DFT results

| crystal | space group | case | method | remark | result |
|---|---|---|---|---|---|
| AgAu3O6 | P1 | - | r2SCAN meta-GGA | doubtful | m_h* (harmonic average over directions) 2.341 m₀ |
| Mg2GeSiAs4 | I-4 | - | DFT (PBEsol) | - | m_h* (harmonic average over directions) 0.197 m₀; Voigt–Reuss–Hill shear modulus 25.91 GPa; aggregate Young's modulus Y (VRH) 67.90 GPa; elastic constant C11 92.25 GPa; elastic constant C12 44.81 GPa; elastic constant C13 50.23 GPa |
| Mg2CdHf3N6 | P31m | - | DFT (PBEsol) | - | m_h* (harmonic average over directions) 0.497 m₀; ΔH_mix relative to MgHfN2 (P3m1) and CdHfN2 (P3m1) -4.242 meV atom⁻¹ |
| Fr2As3 | Fmmm | - | DFT (PBEsol) | doubtful: the gap is so narrow that the bands may be inverted | m_h* (harmonic average over directions) 0.430 m₀ |
| Li3Hg2In3Se3S5 | P1 | - | HLE16 | - | m_h* (harmonic average over directions) 0.848 m₀ |
| Mg2Cd8S6TeSe3 | Pm | - | r2SCAN meta-GGA | - | m_h* (harmonic average over directions) 0.533 m₀; ΔH_mix relative to MgCd4S3Se2 (R3m) and MgCd4S3Te2 (R3m) 5.166 meV atom⁻¹ |
| Cu2InAlTe4 | I-42m | - | HLE17 | - | m_h* (harmonic average over directions) 0.277 m₀ |
| K2Sb2STe2Se | P1 | - | r2SCAN meta-GGA | - | m_h* (harmonic average over directions) 0.996 m₀; ΔH_mix relative to K2Sb2SSe3 (P1) and K2Sb2STe3 (P1) 14.13 meV atom⁻¹ |
| Rb2CaZn2S4 | C2/m | - | DFT (PBEsol) | doubtful | m_h* (harmonic average over directions) 0.944 m₀ |
| Ba2SrCaO4 | P4/mmm | - | DFT-LDA | - | m_h* (harmonic average over directions) 0.786 m₀; Voigt–Reuss–Hill shear modulus 53.45 GPa; aggregate Young's modulus Y (VRH) 135.1 GPa; ν (Hill average) 0.264; v_L (polycrystal) 5.548 km/s; polycrystalline shear wave velocity 3.143 km/s |
| Sr5Nb2V2O15 | P3m1 | - | DFT (PBEsol) | doubtful | m_h* (harmonic average over directions) 1.487 m₀ |
| PdTeO3 | P21/m | 2D slab, 1 layer | rVV10 | - | m_h* (harmonic average over directions) 1.944 m₀ |
| Ir2P3N | P21 | - | DFT-LDA | - | m_h* (harmonic average over directions) 0.322 m₀; ΔH_mix relative to IrN2 (P21/c) and IrP2 (P21/c) 183.3 meV atom⁻¹ |
| Ni3PtO8 | P-3m1 | - | rev-vdW-DF2 | - | m_h* (harmonic average over directions) 2.861 m₀; highest zone-center phonon frequency of the computed cell 611.7 cm⁻¹; ΔH_mix relative to NiO2 (P-3m1) and PtO2 (P-3m1) 18.05 meV atom⁻¹ |
| Mg3ZnSi4N8 | C2 | - | DFT (PBEsol) | doubtful: it relaxed to a cell whose proportions differ from the given one's by over 8% | m_h* (harmonic average over directions) 1.716 m₀; ΔH_mix relative to ZnSiN2 (I-42d) and MgSiN2 (I-42d) -0.937 meV atom⁻¹ |
| SrLiAgO2 | P-4m2 | - | DFT (PBEsol) | - | m_h* (harmonic average over directions) 0.785 m₀ |
| Sn5S8Se2 | C2/m | sheet, 2 layers | DFT-LDA | - | m_h* (harmonic average over directions) 0.423 m₀ |
| LiScIrSb | F-43m | - | vdW-DF-C09 | - | m_h* (harmonic average over directions) 0.316 m₀ |
| BaPdO3 | P63mc | - | r2SCAN+rVV10 | doubtful | m_h* (harmonic average over directions) 3.132 m₀ |
| Ag2GeS2Te | Cmc21 | - | WC | - | m_h* (harmonic average over directions) 0.162 m₀ |
| BaAu2SnSe2S2 | C2 | - | HSE06 hybrid DFT | - | m_h* (harmonic average over directions) 0.627 m₀; ΔH_mix relative to BaAu2SnS4 (I222) and BaAu2SnSe4 (I222) 3.738 meV atom⁻¹ |
| AlGa3S4I4 | Cm | - | BEEF-vdW | - | m_h* (harmonic average over directions) 0.889 m₀; ΔH_mix relative to GaSI (Pmn21) and AlSI (Pmn21) 0.837 meV atom⁻¹ |
| Al3InO6 | C2/m | - | HSEsol | - | m_h* (harmonic average over directions) 2.442 m₀ |
| Sb2O3 | P21/c | - | DFT (PBEsol) | - | m_h* (harmonic average over directions) 1.064 m₀ |
| Ag2SiSe3 | P21/c | - | r2SCAN+rVV10 | - | m_h* (harmonic average over directions) 1.133 m₀ |
| YSiO | R-3m | - | r2SCAN meta-GGA | - | m_h* (harmonic average over directions) 0.786 m₀ |
| ZrSnSe4 | P21/m | - | rVV10 | doubtful: the gap is so narrow that the bands may be inverted | m_h* (harmonic average over directions) 0.289 m₀ |
| ScInCrWO8 | P3m1 | - | DFT (PBEsol) | doubtful | m_h* (harmonic average over directions) 1.682 m₀ |
| MgCd3S2Se2 | R3m | - | r2SCAN meta-GGA | - | m_h* (harmonic average over directions) 0.384 m₀ |
| Ca3Nb2O8 | C2/m | - | r2SCAN meta-GGA | doubtful | m_h* (harmonic average over directions) 2.483 m₀ |
| WSTe | R3m | - | r2SCAN+rVV10+SOC | - | m_h* (harmonic average over directions) 0.683 m₀ |
| SnGe2SiTe4S4 | P2 | - | DFT (PBEsol) | - | m_h* (harmonic average over directions) 0.739 m₀; ΔH_mix relative to SnGe2SiTe8 (P-4) and SnGe2SiS8 (P-4) 18.05 meV atom⁻¹ |